First-principles data

2H-tungsten disulfide [P6₃/mmc, no. 194], Fe_W center by hybrid DFT (HSE06) -> shortest Fe–S bond length, q = -4 2.40 Å, Fe displacement from the ideal lattice site, charge state -4 0.02 Å
2H-molybdenum disulfide [P6₃/mmc, no. 194], Feᵢ center by r²SCAN+rVV10 -> shortest Fe–S bond length, q = +2 2.41 Å, shortest Fe–S bond length, q = +1 2.15 Å, shortest Fe–S bond length, q = 0 2.11 Å, shortest Fe–S bond length, q = -1 2.09 Å